DFT results

[LAK on r2SCAN geometries] In-Ga-Zn oxide (amorphous, 1:3:6 metal atomic ratio), Zn atom (with a share of the trapped electrons; neighbours O at 2.02, 2.05 and 2.12 Å; nearest metal Ga at 2.34 Å; 1.62 Å from the defect) at an O vacancy (charge 0; the missing O was bonded to 1 Ga and 2 Zn; nearest metals Ga at 1.5 Å, Zn at 1.6 Å, Zn at 2.6 Å, Ga at 2.9 Å and Zn at 3.7 Å) (remark: such values missed their lab check; a learned potential made the glass; includes a lasting rearrangement of the glass): QCC C_Q for Zn-67 = -23.6 MHz, quadrupolar asymmetry = 0.61
[HSE06 on r2SCAN geometries] amorphous In-Ga-Zn oxide (In:Ga:Zn = 3:1:1), 14 Zn atoms, defect-free, quenched sample 3 (remark: such values missed their lab check; a learned potential made the glass): mean absolute C_Q(⁶⁷Zn) (all sites) = 25.8 MHz, average absolute ⁶⁷Zn NQCC (C_Q) across the 12 sites bonded to 4 O atoms = 25.6 MHz
[a collision-limit estimate on CCSD(T)//PBE0-D3(BJ)] gas-phase reaction TiCl(NMe2)3 → TiCl(NMe2)2 + NMe2 (remark: not checked against measurements): log10(k∞,max/s⁻¹) at 200 °C = -18.2, log10(k∞,max/s⁻¹) at 300 °C = -11.5, log10(k∞,max/s⁻¹) at 400 °C = -6.7
[transition-state theory on optB88-vdW//r2SCAN+rVV10] pristine Cu(111), RuO4 adsorbed on a full inhibitor layer of (dimethylamino)dimethyl(octyl)silane (bound by SiMe2(nOct)(NMe2) → SiC12H28N* + ½ H2; 1.3 per nm²), lateral cell area 1.48 nm², under 10 Pa of gas (remark: not checked against measurements; with estimated vibrations): log10 of the equilibrium fractional coverage by the intact molecule at 250 °C, ignoring reactions = 0.0